Simulation summary

a rearranged form of amorphous SiO2 with F, after adsorbing 4.1 HF per nm², 1.45 nm² cell
functional: r2SCAN+rVV10
remark: a rebuilt layer, which a real surface needn't reach; one patch of a glass that a learned potential made
E_LUMO − E_vac for the upper half of the slab: -2.48 eV